compound	symmetry	case	method	result
AgAlZr	#194	-	PBEsol	formation energy -0.3 eV/atom
C5O3Ti8	#166	point defect v_O⁰, calculated in a cell of 32 atoms	r²SCAN-L	density of states within about 0.4 eV of the Fermi level 0.361 states/eV per atom